First-principles data

(100)-oriented cubic CZr surface, slab: large by RPBE -> ΔE_F (RPBE) -0.598 eV